Calculated properties

RPBE run on Ti5Si3 (P63/mcm), defect pair of a missing titanium atom and an interstitial carbon atom (V(Ti)–C(i)), V_Ti at Wyckoff 4d (remark: not checked against measurements; a lower pair with a displaced host atom isn't counted; only metastable, as the same atoms are lower as a pair) finished: formation energy relative to that of C's most stable site (extreme Ti-rich limit, where a native defect costs no energy) = 6.19 eV, formation energy relative to that of C's most stable site (extreme Si-rich limit, where a native defect costs no energy) = 4.77 eV, formation energy relative to that of C's most stable site (chemical potentials midway between their two extremes) = 5.48 eV
BEEF-vdW on rev-vdW-DF2 geometries run on bare (110) surface of RuAl, ordered monolayer of the alcohol C18H38O (R-OH → RO* + ½ H2, R = octadecyl), surface density 5.32 molecules per nm², 2 in each cell (remark: this kind of calculation missed its lab check; r2SCAN+rVV10's magnetism here may be an artefact; such changes were mostly too negative) finished: change in work function on coating = -2.12 eV
r2SCAN run on Ti3SiC2 (P63/mmc), Li on Ti's site, the lowest of the inequivalent sites (remark: not checked against measurements) finished: solution energy (against bulk Li and bulk Ti) = 3.05 eV
optB88-vdW//rev-vdW-DF2 run on SiHCl2 adsorbed on Si-terminated NbSi2(10-12) precovered with 6.5 Br per nm², 1.53 nm² cell (remark: the same calculation in rev-vdW-DF2 missed its lab check on clean surfaces; the surface itself rearranges) finished: formation energy (against HCl(g), SiH4(g) and H2(g)) = -1.44 eV, change in adsorption energy from the clean surface (positive if weaker) = 1.06 eV
r2SCAN ΔSCF run on amorphous multicomponent oxide with In, Ga and Zn cations in a mole ratio of 2:1:3, O atom (neighbours Zn at 2.04 Å (which has 4 O), In at 2.19 Å (5 O), In at 2.22 Å (5 O), Zn at 2.27 Å (4 O); 3.88 Å from the defect) at interstitial H (charge -1; as H on metal; nearest metals In at 1.9 Å, In at 2.0 Å, In at 3.0 Å, Zn at 3.5 Å and Zn at 3.6 Å) (remark: not checked against measurements; a learned potential made the glass; usually not the lowest form at this charge; includes a lasting rearrangement of the glass; without the cell's charged background, about 0.2 eV higher per unit of positive charge) finished: core-level O 1s binding-energy shift (relative to its element's mean in the defect-free film) = 0.17 eV
RPBE run on fcc Ir Σ7(321)[-111] symmetric tilt GB with H solute, solute coverage 1.21 atoms/nm² (remark: the same calculation in r2SCAN missed its lab check) finished: segregation energy from its most stable site in bulk Ir (negative if bound) (most stable site) = -0.68 eV
ωB97M-V/C-PCM//B3LYP-D4 run on Si-H bond of Si(SiH3)2F-H, a cluster model of Si, cleaved in water by OH⁻ with N(CH3)4⁺, extra explicit H2O: 3, etchant: 1 mol/L, preassociated, mechanism: associative (remark: this method missed its lab check) finished: Gibbs energy of the intermediate relative to the separated reactants (adduct, 25 °C) = -30.6 kJ/mol, Gibbs energy of the second transition state relative to the separated reactants (Si-H breaks and 2 H transfers, 25 °C) = 12.7 kJ/mol, Gibbs energy of the product complex relative to the separated reactants (25 °C) = -107.2 kJ/mol
HSE06 on r2SCAN+rVV10 geometries run on Hf0.75Zr0.25O2 (Pbcn, SG 60) with titanium at 6.25% of cation sites, zero stress, one Hf23Zr7Ti2O64 special quasirandom structure (SQS) (remark: not checked against measurements) finished: highest filled level relative to the polar Pca21 phase's (aligned at the anions) = -0.39 eV, lowest empty level relative to the polar Pca21 phase's (aligned at the anions) = 0.22 eV
DD-PBE0 on HSE06 geometries run on wurtzite ZnO (P63mc), Mo on Zn's site, charge +3, spin 1/2, about Cs symmetry, nucleus: O with 1 Mo at 1.79 Å and 2 Zn at 2.13 to 2.14 Å, 1.79 Å from the atom with the most spin finished: isotropic ¹⁷O hyperfine coupling a = 3.37 MHz, axial ¹⁷O hyperfine coupling b (A∥ = a + 2b) = 1.96 MHz, quadrupole coupling eQVzz/h of ¹⁷O = -0.70 MHz, net spin on the atom (in its Voronoi cell) = -0.011 electrons
rev-vdW-DF2 run on one substitutional Ta in the first layer of Ni(111) in its ferromagnetic state finished: height of Ta above the clean surface's top atoms = 0.11 Å, displacement of Ta from the lattice site = 0.11 Å, distance from Ta to the nearest Ni = 2.49 Å, Bader charge of Ta = 1.10 e, change in the slab's magnetic moment = -4.4 μB, largest displacement of a host atom = 0.05 Å
r2SCAN run on Sn_Mg-doped MgZnO2 (Pmc2_1, 3.12% of Mg sites, 6.6×10^20 cm^-3), ordered alloy, neutral dopants in a periodic supercell, undoped r2SCAN lattice parameters, without SOC (remark: not checked against measurements) finished: computed mean energy of the Sn s level in the gap (above the valence band edge) = 1.55 eV, computed bottom of the Sn s level in the gap (above the valence band edge) = 1.45 eV, computed top of the Sn s level in the gap (above the valence band edge) = 1.58 eV, filling of the Sn s level in the gap = 100 %, share on Sn of the Sn s level in the gap = 28 %
DD-r2SCAN run on 4H-SiC, defect pair of an interstitial fluorine atom and a missing silicon atom (F(i)–V(Si)), energetically preferred configuration in each charge state (remark: the spin is unsure; not checked against measurements) finished: lowest principal value of the elastic dipole (positive if it expands the crystal) (charge -1, Fermi level at the valence band top) = 7.4 eV, middle principal value of the elastic dipole (positive if it expands the crystal) (charge -1, Fermi level at the valence band top) = 9.8 eV, highest principal value of the elastic dipole (positive if it expands the crystal) (charge -1, Fermi level at the valence band top) = 14.1 eV